Computed values

DD-RSH-CAM run on α-Bi₂Te₃, Cu interstitial defect (remark: a lower state may be missing; this method missed its lab check) finished: highest thermodynamically stable charge state = 1 e, lowest stable net charge = 0.00 e
PBE0-D3(BJ)//ωB97X-D3(BJ) run on the gas-phase ion-pair formation e⁻ + Mo(allyl) → Mo⁺ + allyl⁻ + e⁻ (remark: not checked against measurements) finished: minimum energy thermochemically required for the reaction at 0 K = 8.51 eV
r2SCAN + T-matrix and Boltzmann transport run on 2H-AlN, Li interstitial defect, q = +1, defect density 1×10²⁰ cm⁻³, RTA at 300 K, without phonon-carrier scattering (remark: this method missed its lab check on dopants that give free carriers; the defect's scattering is probably a little low) finished: frequency below which phonons contribute 50% of κ_L = 4.1 THz, phonon mean-free-path threshold below which 50% of heat conduction occurs = 520 nm
r2SCAN+rVV10 run on Ir5/Rh(111), most stable structure located, not reacted with the substrate (remark: this method missed its lab check; the program warned about an electronic state; the slab's magnetism may be an artefact) finished: energy gain per atom on clustering of isolated adatoms (positive if clustering is favorable) = 1.05 eV, dissociation energy for loss of one atom as an isolated adatom = 1.59 eV, energy per atom relative to the bulk metal = 1.37 eV, E_b/n relative to isolated gas-phase atoms (positive = bound) = 6.21 eV, fragmentation energy into adsorbed clusters of 3 and 2 atoms = 2.18 eV